Simulation summary

DFT-PBEsol run on otherwise H-covered Si(110), band of the Si-H stretch of SiH bonded to three Si (2 modes per cell) beside the reacting site before the step Ge2H6(g) → GeH3* + GeH3* (at two bonded surface atoms (bare Ge and bare Ge)), 1.3 nm² cell finished: average length of the stretching bonds = 1.510 Å
B3LYP-D4/C-PCM run on the second transition state in the aqueous cleavage of the Si-O bond of Si(CH2SiH3)(OH)2-OSiH3 (a cluster model of a low-k film or a silane's monolayer) by HF2⁻, 3 further explicit waters, etchant at 1 mol/L, associative path; at this point: Si-O breaks and H transfer finished: Si–O distance to the leaving group = 2.319 Å, abs(ν_imag) = 122 cm⁻¹
harmonic transition-state theory on RPBE//rev-vdW-DF2 run on the reaction CH2CHCCH* → CH2CHCC* + H* on Si/Ti-terminated Ti5Si3(0001) (remark: the program warned about an electronic state) finished: log10 of the forward rate constant in s⁻¹ at 200 °C = -1.5, log10 of the forward rate constant in s⁻¹ at 300 °C = 1.1, log10 of the forward rate constant in s⁻¹ at 400 °C = 2.9, log10 of the reverse rate constant in s⁻¹ at 300 °C, per site at unit coverages = -2.3, reactive sticking coefficient at 300 °C (log10) = 0.0
binary-encounter-Bethe (BEB) theory on G0W0 levels//ωB97X-D3(BJ) run on gaseous Te(SH), name: (sulfanyl)tellurium (remark: not checked against measurements) finished: σ_ion (total, electron impact, 10 eV) = 0.615 Å², σ_ion (total, electron impact, 12 eV) = 1.66 Å², σ_ion (total, electron impact, 15 eV) = 3.51 Å², σ_ion (total, electron impact, 20 eV) = 5.98 Å², σ_ion (total, electron impact, 30 eV) = 8.78 Å², σ_ion (total, electron impact, 50 eV) = 10.2 Å²
DFT-r2SCAN run on zircon-type ZrSiO4, substitutional nitrogen impurity at the oxygen site complexed with a substitutional nitrogen impurity at the oxygen site (N_O–N_O), ground-state structure at each charge state q (remark: the pair may not be bound; not checked against measurements) finished: Ω_rel for q = -2 with E_F at the valence-band maximum = 7.6 Å^3, Ω_rel for q = -2 with E_F at the conduction-band minimum = -1.2 Å^3, dE_f/dε_∥ ((001) biaxial strain, tension positive, charge state -2, E_F = E_VBM) = -94 meV/%, slope of defect formation energy vs. tensile strain, uniaxial stress along [100], charge -2, Fermi level at the valence band edge = -45 meV/%
r2SCAN with half a core hole run on amorphous InGaZnO4 quenched at 3 K/ps, O atom (neighbours Ga at 1.89 Å (which has 5 O), Zn at 1.95 Å (4 O), In at 2.16 Å (6 O)), defect-free, melt-quenched sample 8, broadened by 1 eV, energy scale aligned to the experimental peak of ZnO (remark: such values missed their lab check; a learned potential made the glass) finished: O K-edge XANES onset energy at σ = 0.25 Mb = 531.91 eV, O K-edge XAS intensity-weighted average energy (IWAE, 528–548 eV) = 539.01 eV, photon energy of the 1st of 3 absorption maxima at the oxygen K edge = 533.9 eV, O K-edge XAS peak position (peak 2 of 3) = 537.4 eV, energy of the 3rd of 3 peaks in the O K-edge XAS spectrum = 546.4 eV
HISS run on β-gallium sesquioxide (C2/m), substitutional calcium impurity at the gallium site complexed with an oxygen-site vacancy (Ca_Ga–V_O), O site: 3-fold Ga coordination, mean distance 1.91 Å, Ga site: 6-fold O coordination, mean distance 2.00 Å, net moment 0 μB (q = +1) and 1 μB (q = 0) (remark: one charge is never the lowest (negative U); one vibration describes it poorly; from an extrapolated curve; such barriers missed their lab check, and real ones can be far lower) finished: E_b,n (classical, CC diagram, q = +1 before capture) = 0.23 eV, activation barrier for capture of an electron at charge +1, Marcus model = 0.12 eV
DFT-r2SCAN run on monoclinic hafnium(IV) oxide (P21/c), substitutional titanium impurity at the hafnium site complexed with interstitial nitrogen (Ti_Hf–N_i), N↑ − N↓ equivalent to 0 μB at q = +3 and 1 μB at q = +2, higher-lying local minimum at q = +3 (remark: such energies were too low in their lab check) finished: vertical PL energy, conduction band electron captured by the defect at q = +3 = 2.78 eV
r2SCAN+rVV10 run on alpha-PdCl2(110), top Pd atom (originally bonded to 4 Cl) carrying 2 OCH3 (the surface has 2 Cl fewer), cell area 1.55 nm² finished: QTAIM charge of the Pd atom = 0.81 e, overall QTAIM (Bader) charge of the ligands = -0.76 e, displacement of the Pd atom away from the surface = 0.01 Å, shortest Pd–surface bond length = 2.34 Å, number of bonds anchoring the palladium atom to the surface that remain = 2
r2SCAN ΔSCF run on amorphous oxide with a metal composition of In:Ga:Zn = 1:4:1, Ga atom (neighbours O at 1.82, 1.82, 1.88 and 1.91 Å; nearest metal Ga at 2.83 Å; 2.61 Å from the defect) at interstitial H (charge +1; as a hydroxyl; nearest metals Zn at 2.4 Å, Ga at 2.6 Å, In at 2.7 Å, Ga at 2.9 Å and Ga at 3.3 Å) (remark: not checked against measurements; a learned potential made the glass; without the cell's charged background, about 0.2 eV higher per unit of positive charge) finished: Ga 2p XPS binding energy shift vs. the mean over Ga atoms in the defect-free film = 0.34 eV
r2SCAN+rVV10 run on glassy SiO2 of low density, reaction Si-O + HCl → Si-Cl + H-O of one molecule with one Si-O bond, single reaction site picked for a low TS: breaking bond 1.62 Å, first shell of attacked Si 4 O, first shell of leaving O 2 Si, angle at leaving atom 123° (remark: this method missed its lab check on reaction energies; the glass is a bond-switching model; the attacked bond doesn't fully break) finished: reaction Gibbs energy at 25 °C and 1 bar partial pressure of each gas = 1.03 eV, reaction Gibbs energy at 400 °C and 1 bar partial pressure of each gas = 1.60 eV, reaction Gibbs energy at 900 °C and 1 bar partial pressure of each gas = 2.32 eV
LDA on r2SCAN+rVV10 geometries run on a shorted capacitor of polar (Pca21) Hf0.5Zr0.5O2 (001) between Zr-ended ZrB2(0001) electrodes, 8 cation planes thick, ordered alloy, AlB2-type ZrB2 strained to fit the film, abrupt single-domain model, polarization counted from cubic fluorite, polarized from bottom to top, with one O moved from the film's outermost layer into the electrode at the bottom interface, one per 79 Å², neutral cell (remark: the same calculation in r2SCAN+rVV10 missed its lab check; the film became distorted at an interface) finished: energy change on moving that oxygen atom into the electrode = 7.51 eV
HSE06 on r2SCAN geometries run on amorphous Ga-Zn oxide (Ga:Zn = 1:2), O atom (bonded to 1 Ga and 3 Zn at 1.89 to 2.09 Å) (the highest in coupling of 3 such), defect-free, quenched sample 5 (remark: such values missed their lab check; a learned potential made the glass) finished: electric quadrupole coupling constant C_Q of the O-17 nucleus = 3.28 MHz
RPBE//r2SCAN+rVV10 run on β-Si3N4(0001) surface with 6.0 NH2/nm² and 6.0 NH/nm², reaction N-H* + Cu(acac)2 → N-Cu(acac)* + Hacac (first ligand exchange), surface supercell of 1.50 nm² (remark: r2SCAN+rVV10 missed its lab check on barriers; a higher saddle may lie on the way; the saddle covers only a later part of the step; the saddle covers only part of the step) finished: barrier for the back reaction of the adsorbed products = 0.06 eV
DD-PBE0 on HSE06 geometries run on wurtzite gallium mononitride, substitutional ruthenium impurity at the gallium site (Ru_Ga), charge 0, spin 1/2, about Cs symmetry, nucleus: N with 3 Ga at 1.91 to 1.95 Å and 1 Ru at 2.03 Å, 2.03 Å from the atom with the most spin, mean of 2 alike finished: a_iso(¹⁴N) = 13.8 MHz, nitrogen-14 anisotropic hyperfine parameter (A∥ − a)/2 = 4.35 MHz, quadrupolar coupling constant C_Q for nitrogen-14 = -0.60 MHz, local spin population from Voronoi analysis = 0.075 electrons
RPBE on r2SCAN geometries run on Ta4N5 (I4/m), Sc on Ta's site, rich limits set by the pure elements or spontaneous vacancies, ignoring other compounds (remark: not checked against measurements) finished: heat of solution of bulk scandium at the Ta-rich limit = -1.73 eV, heat of solution of bulk scandium at the N-rich limit = -3.50 eV
CCSD(T)//ωB97X-D3(BJ) run on homogeneous gas-phase protolytic reaction between HfCl4 and CH3CH2OH producing Hf(CH3CH2O)Cl3 and HCl (remark: the same calculation in ωB97M-V missed its lab check on transition metals' reaction enthalpies) finished: enthalpy of reaction at 298 K = -12.4 kJ/mol
r2SCAN ΔSCF on r2SCAN+rVV10 geometries run on pristine In0.5Ga0.5As(110), surface As atom (bonded to 2 Ga and In, and to F of the adsorbate; 0.7 Å below the adsorbate-free surface's top heavy atom) beside reacted SF6 (split into F3S (with no bond to the surface), F (on In), F (on As) and F (on Ga)), coverage 0.69 × 10¹⁴ cm⁻² (remark: its lab check passed, but had no case like this; the alloy is an ordered stand-in; its calibration, in a metal, may not carry over; other products may be lower) finished: As 3d5/2 BE (vs. E_vac of the adsorbate-free surface, one-point calibration to experiment) = 46.84 eV
PW6B95-D3(BJ)//ωB97X-D3(BJ) run on homogeneous gas-phase silylation step TaBr5 + Si2Cl6 → Ta(SiCl3)Br4 + SiBrCl3 (remark: not checked against measurements; an atom bridges the metal and another atom in the product) finished: enthalpy of reaction at 298 K = 23.7 kJ/mol
DFT-r2SCAN run on N3≡Ga• dangling bond near the SiO2/GaN polar-face interfaces, 0.7 Å into the GaN from interface 1, the Ga face, (0001), of GaN against SiO2, total charge 0, reaction: among the atoms of Ga-H + H2O, a step that breaks Ga-H and O-H and forms Ga-O, Ga-H and H-H (remark: one path at one site in one model; not checked against measurements) finished: initial-state energy E_IS referenced to the isolated neutral passivated dangling bond and H2O(g) = -1.48 eV, final-state energy minus the summed energies of the separate neutral passivated site and gas-phase H2O molecule = -0.56 eV
LDA + Kubo-Greenwood on PBEsol geometries run on hexagonal elemental ruthenium (P63/mmc), randomly distributed substitutional Zn on Ru sites, defect-to-lattice-site ratio 3.1:100, frozen ions, orientationally averaged finished: residual electrical resistivity = 17.2 uOhm cm, ρ_res/c (c = defect concentration) = 5.5 μΩ cm per % of sites
transition-state theory on RPBE with PBEsol's prefactor run on single Co adatom on the Mo(110) surface whose outermost layer is one-quarter Cr (remark: not checked against measurements; functionals disagree on its spin; the added element's arrangement is assumed) finished: jump rate per path along the easiest diffusion direction at 25 °C = 480 s⁻¹, jump rate per path along the easiest diffusion direction at 100 °C = 42000 s⁻¹, jump rate per path along the easiest diffusion direction at 250 °C = 7e+06 s⁻¹, jump rate per path along the easiest diffusion direction at 400 °C = 1.2e+08 s⁻¹
HSE06 on r2SCAN geometries run on amorphous indium-zinc oxide (1:1 In:Zn), O atom (bonded to 2 In and 1 Zn at 1.85 to 2.08 Å), pristine structure from quench run 5 (remark: such values missed their lab check; a learned potential made the glass) finished: electric quadrupole coupling constant C_Q of the O-17 nucleus = 3.74 MHz
DFT-PBEsol run on diamond-cubic Ge (Fd-3m), Ga on Ge's site next to N on Ge's site, at the measured lattice, charge 0, C3v symmetry, local vibrational mode: the 2nd highest of 2 finished: harmonic frequency calculated in the 64-atom host supercell with one k-point = 398 cm⁻¹